formula & system & functional & remark & result \\
\hline
cation–anion codoped Pca2₁ HfO2 (La on 3.12% of cation sites, H on 1.56% of anion sites) & stress-free, one quasi-random Hf31LaO63H cell & PBEsol & - & average low-frequency dielectric constant at constant strain 22.5; clamped static relative permittivity along a (long axis) 20.0; ε22(0), electronic plus ionic, at fixed strain 24.7; polar-axis (c) static dielectric constant, strain-clamped 22.7 \\
perovskite BaTiO3 with 4 La for Ba and 4 Ga for Ti in 8 formula units & one quasi-random cell, stress-free, space group Cc, pseudocubic axes a ≤ b ≤ c, single domain at 0 K and fixed strain & r2SCAN+rVV10 with PBEsol's Born charges and ε∞ & this method missed its lab check & orientationally averaged static dielectric constant 75.5; static κ along the a axis 79.4; static dielectric constant along b 79.4; static permittivity εc 67.7 \\
tetragonal (P42/nmc) ZrO2 with Al on 12.5% of the cation sites and compensating vacancies on 3.12% of the O sites, with the dopants filling adjacent cation planes in turn, normal to the polar phase's c axis & stress-free, Zr28Al4O62 cell & HSE06 & the same calculation in r2SCAN+rVV10 missed its lab check; the tetragonal cell is distorted, and is tetragonal only on average; the cell is held, and may deform if free; functionals disagree widely & average low-frequency dielectric constant at constant strain 28.6; smallest principal value of εr^S (static) 18.1; intermediate principal clamped static permittivity ε^S 27.8; highest principal static k value at fixed strain 39.8 \\
m-phase Hf0.5Zr0.5O2 (P21/c) containing scandium at 6.25% and phosphorus at 6.25% of all cations & stress-free, one quasi-random Hf14Zr14Sc2P2O64 cell & HSE06 & - & average low-frequency dielectric constant at constant strain 18.6; smallest principal value of εr^S (static) 15.9; intermediate principal clamped static permittivity ε^S 18.4; highest principal static k value at fixed strain 21.5 \\
perovskite BaTiO3 with 4 Sr for Ba and 4 Hf for Ti in 8 formula units & one quasi-random cell, stress-free, space group P1, pseudocubic axes a ≤ b ≤ c, single domain at 0 K and fixed strain & PBEsol & the same calculation in r2SCAN+rVV10 missed its lab check; the cell is polar, so this may be a frozen ferroelectric's response & orientationally averaged static dielectric constant 61.9; static κ along the a axis 58.6; static dielectric constant along b 68.8; static permittivity εc 58.4 \\
tetragonal polymorph of ZrO2 (P42/nmc) with 6.25% of its cation sites taken by Y and 3.12% by W & stress-free, one quasi-random Zr29Y2WO64 cell & LDA & the same calculation in r2SCAN+rVV10 missed its lab check & average low-frequency dielectric constant at constant strain 37.8; smallest principal value of εr^S (static) 24.2; intermediate principal clamped static permittivity ε^S 41.8; highest principal static k value at fixed strain 47.5 \\
m-phase ZrO2 (P21/c) containing strontium at 6.25% and tantalum at 12.5% of all cations & stress-free, one quasi-random Zr26Ta4Sr2O64 cell & r2SCAN+rVV10 & - & average low-frequency dielectric constant at constant strain 21.0; smallest principal value of εr^S (static) 16.7; intermediate principal clamped static permittivity ε^S 22.3; highest principal static k value at fixed strain 23.9 \\
rutile-structured TiO2 with Ti-site co-substitution of 2 Y and 1 Mo per 16-f.u. supercell & lowest arrangement found, stress-free, space group P1, the ideal rutile cell's axes a ≤ b, single domain at 0 K and fixed strain & PBEsol & the same calculation in r2SCAN+rVV10 missed its lab check; the rutile cell is partly reconstructed; the rutile cell can't hold a distortion that may lower it; the cell is polar, so this may be a frozen ferroelectric's response; undoped rutile TiO2 comes out much too soft & orientationally averaged static dielectric constant 153; static κ along the a axis 132; static dielectric constant along b 127; static permittivity εc 200 \\
polar orthorhombic (Pca21) Hf0.75Zr0.25O2 with Si on 6.25% of the cation sites & stress-free, one quasi-random Hf23Zr7Si2O64 cell & r2SCAN+rVV10 & - & average low-frequency dielectric constant at constant strain 24.6; clamped static relative permittivity along a (long axis) 18.9; ε22(0), electronic plus ionic, at fixed strain 26.9; polar-axis (c) static dielectric constant, strain-clamped 28.0 \\
anion-site Se-doped P21/c monoclinic HfO2 at 1.56% of anion sites & stress-free, Hf32O63Se cell & HSE06 & - & average low-frequency dielectric constant at constant strain 17.8; smallest principal value of εr^S (static) 14.9; intermediate principal clamped static permittivity ε^S 18.3; highest principal static k value at fixed strain 20.2 \\
Pca21 ZrO2 with N replacing 3.12% of the anions and Cl replacing 3.12% of the anions & stress-free, Zr32O60N2Cl2 cell & r2SCAN+rVV10 & - & average low-frequency dielectric constant at constant strain 25.8; clamped static relative permittivity along a (long axis) 22.3; ε22(0), electronic plus ionic, at fixed strain 26.9; polar-axis (c) static dielectric constant, strain-clamped 28.2 \\
m-phase HfO2 (P21/c) containing lanthanum at 3.12% and vanadium at 3.12% of all cations & stress-free, one quasi-random Hf30LaVO64 cell & PBEsol & - & average low-frequency dielectric constant at constant strain 20.5; smallest principal value of εr^S (static) 16.2; intermediate principal clamped static permittivity ε^S 21.6; highest principal static k value at fixed strain 23.6 \\
praseodymium-doped Hf0.5Zr0.5O2, monoclinic P21/c polymorph, 12.5% cation-site substitution, 3.12% of O sites vacant as compensation & stress-free, one quasi-random Hf14Zr14Pr4O62 cell & PBEsol & - & average low-frequency dielectric constant at constant strain 19.9; smallest principal value of εr^S (static) 17.0; intermediate principal clamped static permittivity ε^S 20.5; highest principal static k value at fixed strain 22.2 \\
Al,Ti-codoped m-Hf0.5Zr0.5O2 (P21/c), 6.25% Al and 3.12% Ti per cation site, compensating V_O on 1.56% of O sites & stress-free, one quasi-random Zr15Hf14Al2TiO63 cell & r2SCAN+rVV10 & - & average low-frequency dielectric constant at constant strain 19.0; smallest principal value of εr^S (static) 15.6; intermediate principal clamped static permittivity ε^S 19.4; highest principal static k value at fixed strain 21.9 \\
perovskite SrTiO3 with 2 Sr replaced by Ba and 2 Ti by Hf in a supercell of 8 formula units & one quasi-random cell, stress-free, space group Cc, pseudocubic axes a ≤ b ≤ c, single domain at 0 K and fixed strain & PBEsol & the same calculation in r2SCAN+rVV10 missed its lab check; the cell is polar, so this may be a frozen ferroelectric's response; omits the quantum motion that keeps real SrTiO3 non-polar & orientationally averaged static dielectric constant 69.8; static κ along the a axis 82.7; static dielectric constant along b 82.7; static permittivity εc 44.1 \\
Pca2₁ HfO2 with 12.5% La on cation sites and compensating vacancies on 3.12% of O sites, dopants filling adjacent cation planes perpendicular to the b axis in turn & stress-free, Hf28La4O62 cell & r²SCAN & - & average low-frequency dielectric constant at constant strain 24.0; clamped static relative permittivity along a (long axis) 21.6; ε22(0), electronic plus ionic, at fixed strain 24.0; polar-axis (c) static dielectric constant, strain-clamped 26.3 \\
rs-CaO (16-f.u. supercell, 8 Ca replaced with Zn) & one quasi-random cell, stress-free, space group P1, pseudocubic axes a ≤ b ≤ c, single domain at 0 K and fixed strain & r2SCAN+rVV10 with PBEsol's Born charges and ε∞ & this method missed its lab check & orientationally averaged static dielectric constant 25.9; static κ along the a axis 33.2; static dielectric constant along b 22.8; static permittivity εc 21.7 \\
anatase TiO2 with 2 In for Ti and 1 W for Ti in 16 formula units & lowest arrangement found, stress-free, space group C2, the ideal anatase cell's axes a ≤ b, single domain at 0 K and fixed strain & PBEsol & the same calculation in r2SCAN+rVV10 missed its lab check; the cell is polar, so this may be a frozen ferroelectric's response & orientationally averaged static dielectric constant 45.5; static κ along the a axis 55.6; static dielectric constant along b 55.6; static permittivity εc 25.2 \\
tetragonal (P42/nmc) HfO2 with Mg on 3.12% of the cation sites and Ta on 6.25% of the cation sites & stress-free, one quasi-random Hf29Ta2MgO64 cell & LDA & the same calculation in r2SCAN+rVV10 missed its lab check; the cell is held, and may deform if free; functionals disagree widely & average low-frequency dielectric constant at constant strain 81.9; smallest principal value of εr^S (static) 19.2; intermediate principal clamped static permittivity ε^S 72.3; highest principal static k value at fixed strain 154.3 \\
rutile-type TiO2 with 1 Sc on the Ti sublattice and 1 Cl on the O sublattice per 16-formula-unit cell & lowest arrangement found, stress-free, space group Cm, the ideal rutile cell's axes a ≤ b, single domain at 0 K and fixed strain & LDA & the same calculation in r2SCAN+rVV10 missed its lab check; the rutile cell can't hold a distortion that may lower it; the cell is polar, so this may be a frozen ferroelectric's response; undoped rutile TiO2 comes out much too soft & orientationally averaged static dielectric constant 123; static κ along the a axis 101; static dielectric constant along b 101; static permittivity εc 166 \\
tetragonal polymorph of HfO2 (P42/nmc) with 9.38% of its cation sites taken by Ga and 9.38% by V & stress-free, one quasi-random Hf26Ga3V3O64 cell & r²SCAN & the same calculation in r2SCAN+rVV10 missed its lab check; the tetragonal cell is distorted, and is tetragonal only on average & average low-frequency dielectric constant at constant strain 27.5; smallest principal value of εr^S (static) 17.6; intermediate principal clamped static permittivity ε^S 27.6; highest principal static k value at fixed strain 37.2 \\
polar Pca21 HfO2 containing 6.25 La atoms per 100 cation sites and 1.56 compensating vacancies per 100 O sites (dopants successively filling adjacent cation sheets normal to [001]) & stress-free, Hf30La2O63 cell & r²SCAN & - & average low-frequency dielectric constant at constant strain 22.8; clamped static relative permittivity along a (long axis) 20.2; ε22(0), electronic plus ionic, at fixed strain 24.1; polar-axis (c) static dielectric constant, strain-clamped 24.0 \\
perovskite CaTiO3 with 1 Zn for Ca in 8 formula units & stress-free, space group Pm, pseudocubic axes a ≤ b ≤ c, single domain at 0 K and fixed strain & PBEsol & the same calculation in r2SCAN+rVV10 missed its lab check; the perovskite cell's tilts and polarity may come from its cation order; the cell is polar, so this may be a frozen ferroelectric's response; r2SCAN+rVV10 overestimates undoped CaTiO3's permittivity & orientationally averaged static dielectric constant 94.2; static κ along the a axis 129; static dielectric constant along b 115; static permittivity εc 38.2 \\
m-phase Hf0.5Zr0.5O2 (P21/c) containing aluminum at 6.25% and tantalum at 6.25% of all cations & clamped to the polar phase's (001) plane at 0% biaxial strain, in its own lowest orientation, one quasi-random Hf14Zr14Al2Ta2O64 cell & LDA & not checked against measurements & average low-frequency dielectric constant at constant strain 19.2; static relative permittivity perpendicular to the film plane, strain held fixed, long axis along the normal and twofold axis lying in the plane 15.9; mean electronic dielectric constant 5.16; smallest principal value of εr^S (static) 15.7; intermediate principal clamped static permittivity ε^S 20.7; highest principal static k value at fixed strain 21.1 \\